Computed values

Compound & Symmetry & Case & Functional & Remark & Result \\
\hline
W-doped polar orthorhombic (Pca2_1) HfO$_2$ with W on 6.25% of the cation sites and compensating vacancies on 3.12% of the cation sites & - & zero pressure, one Hf$_{29}$W$_2$O$_{64}$ SQS & r²SCAN+rVV10 & - & calculated density 10.359 g cm⁻³; effective IR-active phonon frequency 303 cm^-1 \\
W$_2$N & I4$_1$/amd & random distribution of H on the N sublattice, concentration 36% on the nitrogen sublattice, 12.0 per 100 sites overall & PBEsol & - & theoretical density 18.0 g cm⁻³; volume change relative to the perfect crystal with the same number of lattice sites (uncertainty at least 0.5 percentage points) -2.4 % \\
monoclinic P21/c HfO$_2$ doped with 6.25% Si on the cation sites & - & in-plane cell vectors of the polar phase's (001) plane scaled by +2% biaxial strain, own orientation of lowest energy, one special quasi-random Hf$_{30}$Si$_2$O$_{64}$ cell & r²SCAN+rVV10 & - & calculated density 9.725 g cm⁻³; effective IR-active phonon frequency 345 cm^-1 \\
tetragonal ZrO$_2$ in P42/nmc with Y at 6.25% of the cation sites, compensating O vacancies at 1.56% and non-compensating O vacancies at 1.56% of the O sites & - & zero pressure, one Zr$_{30}$Y$_2$O$_{62}$ SQS & r²SCAN+rVV10 & - & calculated density 6.027 g cm⁻³; effective IR-active phonon frequency 234 cm^-1 \\
monoclinic P21/c HfO$_2$ doped with 25% Ge on the cation sites & - & zero pressure, one Hf$_{24}$Ge$_8$O$_{64}$ SQS & r²SCAN+rVV10 & the monoclinic phase is strongly distorted & calculated density 9.238 g cm⁻³; effective IR-active phonon frequency 305 cm^-1 \\
monoclinic (P21/c) ZrO2 with La on 6.25% of the cation sites and compensating vacancies on 1.56% of the O sites, with the dopants filling adjacent cation planes in turn, normal to the polar phase's c axis & - & stress-free, Zr30La2O63 cell & r²SCAN+rVV10 & - & calculated density 5.856 g cm⁻³; effective IR-active phonon frequency 336 cm^-1 \\
wurtzite AlN with O on 6.25% of the anion sites and compensating vacancies on 2.08% of the cation sites & - & (0001) film at 0% biaxial strain, Al47N45O3 cell & r²SCAN+rVV10 & - & calculated density 3.253 g cm⁻³; effective polar-mode frequency perpendicular to the c-axis 679 cm^-1; effective polar phonon frequency for E ∥ c 602 cm^-1 \\
wurtzite-structure GaN containing 8.33 at.% strontium and 8.33 at.% silicon relative to total cations & - & zero pressure, one Ga$_{40}$Sr$_4$Si$_4$N$_{48}$ SQS & r²SCAN+rVV10 & - & calculated density 5.781 g cm⁻³; effective polar-mode frequency perpendicular to the c-axis 518 cm^-1; effective polar phonon frequency for E ∥ c 471 cm^-1 \\
t-HfO$_2$ (space group P42/nmc) with uncompensated vacancies on 1.56% of the O sublattice & - & epitaxially matched to polar-phase (001) at 0% in-plane biaxial strain, oriented to minimize its own energy, Hf$_{32}$O$_{63}$ cell & r²SCAN+rVV10 & - & calculated density 10.543 g cm⁻³; effective IR-active phonon frequency 141 cm^-1 \\
tetragonal (P42/nmc) Hf0.5Zr0.5O2 with Dy on 18.8% of the cation sites and compensating vacancies on 4.69% of the O sites & - & stress-free, one quasi-random Hf13Zr13Dy6O61 cell & r²SCAN+rVV10 & the tetragonal cell is distorted, and is tetragonal only on average; nearer to cubic than to tetragonal & calculated density 8.355 g cm⁻³; effective IR-active phonon frequency 253 cm^-1 \\
Pca2₁ HfO$_2$ with 6.25% Er on cation sites, compensated by vacancies on 1.56% of O sites & - & (111) film, biaxial strain ε = +2%, one quasi-random cation arrangement in a Hf$_{30}$Er$_2$O$_{63}$ cell & r²SCAN+rVV10 & - & calculated density 10.157 g cm⁻³; effective IR-active phonon frequency 278 cm^-1 \\
P21/c Hf$_{0.5}$Zr$_{0.5}$O$_2$ with 6.25% of the cations replaced by Al and 6.25% by Ta & - & zero pressure, one Hf$_{14}$Zr$_{14}$Al$_2$Ta$_2$O$_{64}$ SQS & r²SCAN+rVV10 & - & calculated density 7.921 g cm⁻³; effective IR-active phonon frequency 345 cm^-1 \\